compound; case; method; remark; log10 of the equilibrium site occupancy (fraction of sites) by the intact molecule at 250 °C, neglecting reactions
clean Cu(111); "(2,4-dimethylpentadienyl)(ethylcyclopentadienyl)ruthenium adsorbed on a full inhibitor layer of 3-hexyne (bound by hexyne → C6H9* + ½ H2; 2.7 per nm²), 1.48 nm² slab cell, gas phase at 10 Pa"; transition-state theory on r²SCAN+rVV10; "not checked against measurements; with estimated vibrations"; -9.6